1. zinc-blende InP (F-43m), C on P's site next to Sn on In's site, charge 0, C3v symmetry, local vibrational mode: the highest of 2, mainly a stretch of Sn-C: RPBE at r2SCAN's lattice ω_harm (64-site cell, 1 k-point) 522 cm⁻¹
2. amorphous InGaZnO4 with 6.9 OH per nm², band of the bend of OH bonded to Ga (the higher in wavenumber of 2 such; one mode per cell) at the reacting site before the step O-H* + Si(OEt)4 → O-Si(OEt)3* + EtOH, 1.2 nm² cell: DFT-PBEsol (remark: such values missed their lab check in r2SCAN+rVV10; one small patch, and a learned potential made the glass) harmonic wavenumber 1018 cm⁻¹
3. SiO2(101) (α-cristobalite, 4.9 single silanols/nm²), band of the O-H stretch of weakly hydrogen-bonded OH bonded to Si (one mode per cell) at the reacting site before the step O-HfCl3* + tBuOH → O-HfCl2(OtBu)* + HCl (earlier: HfCl4 binds at O-H and loses Cl as HCl), simulation cell of 1.6 nm²: DFT-PBEsol (remark: such values missed their lab check in r2SCAN+rVV10) harmonic wavenumber 3611 cm⁻¹
4. 2H-MoS2 (P63/mmc), complex of S-site P and a missing Mo atom (P_S–V_Mo), 2H polytype, at the measured lattice, charge -3, C1 but nearly Cs symmetry, local vibrational mode: the highest of 2, mainly a stretch of S-P: DFT-HSE06 (remark: the structure may be metastable in r2SCAN) harmonic wavenumber 547 cm⁻¹